Ba2Pd6GaP (R-3m) by r²SCAN -> shear modulus 25.2 GPa, Young's modulus 69.3 GPa, Poisson ratio 0.37, density 7.97 g/cm³, hydrostatic bulk modulus 92.1 GPa, universal anisotropy index 0.67
Zr2TiAs2 (P4/mbm) by r²SCAN -> shear modulus 73.8 GPa, Young's modulus 187 GPa, Poisson ratio 0.27, density 6.88 g/cm³, hydrostatic bulk modulus 134 GPa, universal anisotropy index 0.19
MoRhSi (Pnma) by r²SCAN -> shear modulus 117 GPa, Young's modulus 305 GPa, Poisson ratio 0.30, density 9.01 g/cm³, hydrostatic bulk modulus 248 GPa, universal anisotropy index 0.42
RhPSe (P213) by r²SCAN -> shear modulus 104 GPa, Young's modulus 257 GPa, Poisson ratio 0.23, density 7.15 g/cm³, hydrostatic bulk modulus 159 GPa, universal anisotropy index 0.30; vs lab value: density = 7.26 g/cm³ (pyrite type, 298 K, ordered, X-ray density)